Calculated properties

## 3C-SiC [F-43m], Mo on Si's site, charge +2
DFT-r2SCAN results
Mo off-centering distance d_off: 0.00 Å

## reaction Ru(cymene)(tmm)* → Ru(tmm)* + cymene* on Ru(0001), cymene: p-cymene, tmm: trimethylenemethane
optB88-vdW//rev-vdW-DF2 results
remark: this method puts whole depositions too far uphill
surface reaction energy ΔE, each adsorbate in its own cell: -2.71 eV

## O1 Zn1, S_{O} center, direction-averaged, at a neutral defect density of 1e20 cm^-3
HSE06 (partly with r²SCAN force constants) + T-matrix and Boltzmann transport results
remark: the same calculation in r2SCAN missed its lab check
kL (T = 300 K, boundary scattering length 20 nm): 9.86 W/(m K)
kL (T = 300 K, boundary scattering length 100 nm): 18.7 W/(m K)
kL (T = 300 K, boundary scattering length 1000 nm): 31.3 W/(m K)

## α-cristobalite SiO2(101) with 4.9 single silanols per nm², C atom (in C3H7Cl2Si; bonded to 2 H and 2 C) of the adsorbed product of the step O-H* + Si(nPr)Cl3 → O-Si(nPr)Cl2* + HCl, coverage 0.61 per nm²
PBEsol ΔSCF on r²SCAN+rVV10 geometries results
remark: its lab check passed, but had no case like this; the product may have lower forms
C 1s core ionization energy (relative to the vacuum level of the surface with no adsorbate, calibrated using one experimental peak): 290.42 eV

## Sr₄Ti₃O₁₀ in the Ruddlesden-Popper structure, (001) film at +2% biaxial strain, space group Aea2, the ideal Ruddlesden-Popper cell's axes a ≤ b, single domain at 0 K and fixed strain
r²SCAN+rVV10 with PBEsol's Born charges and ε∞ results
remark: this method missed its lab check; the cell is polar, so this may be a frozen ferroelectric's response
out-of-plane dielectric constant between fields of ±1 MV/cm: 29.2
out-of-plane induced polarization at 1 MV/cm: 2.50 μC/cm2
stored energy density at an out-of-plane field of 1 MV/cm: 1.25 J/cm³

## Mg1 O1, P_{O} center, total spin moment of 1 μB in the +4 charge state and 0 μB in the +3 charge state
DFT-r2SCAN results
remark: it has rearranged away from the named sites; one charge is never the lowest (negative U); an unsure charge correction; such values missed their lab check
emission bandwidth at 0 K for electron capture by a center of charge +4: 0.70 eV

## CH adsorbate on a tetragonal MoSi₂(112) slab with Si termination and a pre-existing Si adlayer of 16.9 atoms/nm², supercell area of 1.24 nm²
rev-vdW-DF2 results
remark: this method missed its lab check on clean surfaces; the surface itself rearranges; the layer rearranges into a lower form than its reference; the layer has a lower arrangement that the search missed
E_f (vs. CH₄(g), H₂(g)): 0.91 eV
ΔΔE_ads vs. clean surface (positive = weaker binding): 0.11 eV

## Al(CH₃)₃* + Ti(CH₃)Cl₃* -> Al(CH₃)₃Cl* + Ti(CH₃)Cl₂* on γ-TiAl(110) with Al termination
harmonic transition-state theory on rev-vdW-DF2 results
remark: this method missed its lab check on barriers; close to its periodic image, so may depend on the cell's size; only an estimate, as no saddle converged; further bonds break past the saddle
log₁₀(k1/s⁻¹), forward step, per site with θ = 1 for each adsorbed reactant, T = 200 °C: -1.2
log₁₀(k1/s⁻¹), forward step, per site with θ = 1 for each adsorbed reactant, T = 300 °C: 1.1
log₁₀(k1/s⁻¹), forward step, per site with θ = 1 for each adsorbed reactant, T = 400 °C: 2.8
log10 of the reverse reaction rate per site in s⁻¹ at unit coverages and 300 °C: 6.2

## In-doped 3C-SiC (F-43m) with 3.12% of the C sites substituted (1.5×10²¹ cm⁻³), periodic dopants in the neutral charge state, lattice vectors of the r2SCAN-relaxed undoped host, spin-orbit effects omitted
DFT-r2SCAN results
remark: not checked against measurements
net magnetisation per impurity atom: 1.01 μ_B
atom-resolved magnetic moment M(In): 0.23 μ_B
magnetic moment on the atoms neighboring In: 0.19 μ_B

## amorphous InGaZnO4 of low density (5.53 g/cm³), O atom (neighbours Zn at 1.91 Å (which has 4 O), Zn at 2.04 Å (5 O), Zn at 2.06 Å (4 O), In at 2.14 Å (6 O)), defect-free, quenched sample 1, 1 eV broadening, energy scale calibrated to ZnO's measured peak
r²SCAN with a full core hole results
remark: such values missed their lab check; a learned potential made the glass
O K-edge XANES onset energy at σ = 0.25 Mb: 532.00 eV
E_centroid (O K-edge XAS, 528–548 eV): 538.42 eV
position of the 1st of 4 absorption peaks at the O K edge: 534.2 eV
O K-edge photoabsorption peak location (no. 2 of 4): 539.0 eV
oxygen K-edge NEXAFS peak position (3rd peak out of 4): 543.3 eV
location of the 4th of 4 maxima in the O K-edge absorption cross-section: 546.1 eV

## lutetium-doped wurtzite AlN (25% of cation sites), relaxed lattice parameters and positions (zero stress), one Al₃₆Lu₁₂N₄₈ SQS, no configurational averaging
DFT (LDA) results
longitudinal bulk acoustic wave velocity along the c axis, open circuit: 7.20 km s⁻¹

## gas-phase electron-impact dissociative ionization ZrF₃(NH₂) + e⁻ → NH₂⁺ + ZrF₃ + 2e⁻
CCSD(T)//ωB97X-D3(BJ) results
remark: not checked against measurements
Eth (thermochemical, 0 K): 15.50 eV

## a-Si₂N₂O (NH₂: 1.7 nm⁻², OH: 3.4 nm⁻², NH: 3.4 nm⁻²), reaction O-H* + HfCl4 → O-HfCl3* + HCl at a full inhibitor layer of (dimethylamino)trimethylsilane (bound by SiMe3(NMe2) + H* → SiC3H9* + C2H7N; 2.5 per nm²), 1.18 nm² surface unit cell, gas-phase pressure of 10 Pa
transition-state theory on ωB97M-V//r²SCAN+rVV10 results
remark: not checked against measurements; from a constrained structure, not a true saddle; its edge-sharing tetrahedra may be unusually reactive; one patch of a glass that a learned potential made; the slab has a lower form; with estimated vibrations
log10 of the site-normalised net rate (s⁻¹) at 150 °C, parallel reactions not considered: -19.8
log10 of the site-normalised net rate (s⁻¹) at 250 °C, parallel reactions not considered: -16.3
log10 of the site-normalised net rate (s⁻¹) at 350 °C, parallel reactions not considered: -13.9

## Pca2₁ ZrO₂ with 6.25% Ge on the cation sites, (001) thin film, in-plane biaxial strain 0%, one Zr₃₀Ge₂O₆₄ quasirandom supercell, homogeneous ferroelectric switching along the Pbcm path in which O²⁻ penetrates the cation planes
HSE06 on r²SCAN+rVV10 geometries results
calculated bandgap energy (at the transition state): 5.08 eV

## wurtzite ZnO with Na on 4.17% of the cation sites and Al on 4.17% of the cation sites, stress-free, one quasi-random Zn44Na2Al2O48 cell, single domain
DFT-HSE06 results
remark: not checked against measurements
e33: 1.14 C m⁻²
e31: -0.54 C m⁻²
e15: -0.42 C m⁻²
thin-film piezoelectric stress constant e31,f (clamped): -1.08 C m⁻²

## clean Cu(111), reaction C6H6 → C6H5* + H* (by C-H scission), 0.88 nm² surface unit cell, gas-phase pressure of 10 Pa
transition-state theory on rev-vdW-DF2//r²SCAN+rVV10 results
remark: this method missed its lab check on sticking probabilities
Arrhenius activation energy of the surface reaction starting from the adsorbed state at 250 °C: 1.49 eV
common logarithm of the forward reaction rate coefficient (per second, from the adsorbed state) at 250 °C: -1.7
log10 kr (reverse reaction, kr in s⁻¹) at 250 °C: 7.2
log10 of the reactive uptake coefficient at 250 °C: -12.3

## the gas-phase dissociative ionization e⁻ + HN3 → N2H⁺ + N + 2 e⁻, parent molecule: hydrazoic acid
B2GP-PLYP-D3(BJ)//ωB97X-D3(BJ) results
remark: this method's mean absolute error is over its lab check's limit
Eth (thermochemical, 0 K): 12.66 eV

## In-Ga-Zn oxide (amorphous, 3:1:2 metal atomic ratio), O atom (bonded to 1 In, 2 Ga and 1 Zn; 3.51 Å from the defect) at an O vacancy holding two H (charge +2; as one H on metal and a hydroxyl; the missing O was bonded to 2 In and 1 Ga; nearest metals In at 2.1 Å, In at 2.4 Å, Ga at 2.4 Å, Ga at 3.2 Å and Zn at 3.5 Å)
LAK on r²SCAN geometries results
remark: such values missed their lab check; a learned potential made the glass
oxygen-17 quadrupolar coupling C_Q: -2.26 MHz

## H-precovered InN(0001), reaction GaH(g) + H* → GaH2* (insertion in a surface bond) at a surface In atom, H coverage of 3/4 monolayer, surface supercell of 1.30 nm²
r²SCAN+rVV10 results
remark: not checked against measurements
forward reaction barrier from the adsorbed state: 0.97 eV
ΔE‡ measured from the infinitely separated reactants: -1.67 eV
backward reaction barrier: 0.03 eV
overall activation energy, largest rise from any state to a later one: 0.97 eV

## Cu₂O(100) slab with 5.6 bridge-bonded OH per nm² (native Cu oxide model), reaction Mo(MeCp)(CO)2(NO) → Mo(MeCp)(CO)(NO)* + CO (Mo(MeCp)(CO)2(NO) = dicarbonyl(methylcyclopentadienyl)(nitrosyl)molybdenum), 1.43 nm² surface unit cell, gas-phase pressure of 10 Pa
transition-state theory on rev-vdW-DF2//r²SCAN+rVV10 results
remark: this method missed its lab check on sticking probabilities; with estimated vibrations
common logarithm of the forward reaction rate coefficient (per second, from the adsorbed state) at 250 °C: -2.4

## rutile GeO₂ [P4₂/mnm], Si_{Ge} center, charge 0, atom: O with 1 Si at 1.85 Å and 2 Ge at 1.90 Å, 1.8 Å from the defect
r²SCAN ΔSCF results
remark: such values missed their lab check
O 1s core-level shift (CLS) referenced to the ideal bulk crystal: -0.01 eV
initial-state term of ΔEB(O 1s) (defective minus perfect crystal): -0.10 eV
core-hole screening component of the oxygen 1s XPS chemical shift vs. the defect-free crystal: 0.09 eV

## amorphous In-Ga-Zn oxide (In:Ga:Zn = 5:1:6), O atom (bonded to 3 In and 1 Zn at 2.01 to 2.38 Å), defect-free, quenched sample 1
r²SCAN with semicore states results
remark: such values missed their lab check; a learned potential made the glass
oxygen-17 quadrupolar coupling C_Q: 4.10 MHz

## extra Si atom adsorbed on the terminating Si layer of CuAl₂-type Ta₂Si(211), most stable of the surface-atom displacements tried in the original surface cell
RPBE results
remark: the same calculation in r2SCAN missed its lab check on pure metals' adatoms; this form of the face wouldn't be stable in equilibrium
migration energy along [-111]: 0.95 eV

## reaction TiCl4(g) + 1/2 Si2Cl6(g) + 7/2 H2(g) → TiSi(s) + 7 HCl(g)
ωB97M(2) with measured sublimation enthalpies and rev-vdW-DF2's formation energy of the solid results
remark: the same calculation in ωB97M-V missed its lab check
heat of reaction at 298 K (ΔH): 4.64 eV